First-principles data

lithium oxide [Fm-3m, #225] (+4.5% [001] uniaxial strain) was studied in r²SCAN+D4, where its energy relative to the unstrained cell equals 10.52 meV/atom and its uniaxial stress, positive in tension equals 9.382 GPa.